{"formula": "low-density amorphous structure of InGaZnO4 at 5.24 grams per cubic centimetre", "case": "Ga atom (bonded to 4 O; 3.53 Å from the defect) at an O vacancy holding one H (charge -1; as H on metal; the missing O was bonded to 2 In and 2 Zn; nearest metals In at 1.5 Å, In at 2.1 Å, Zn at 2.5 Å, Zn at 2.6 Å and Ga at 3.9 Å)", "xc": "HSE06 on r²SCAN geometries", "remark": "such values missed their lab check; a learned potential made the glass; metals trap two of the electrons, and in HSE06 such forms are almost never as stable as charge +1", "quadrupole coupling C_Q of ⁷¹Ga [MHz]": 17.7}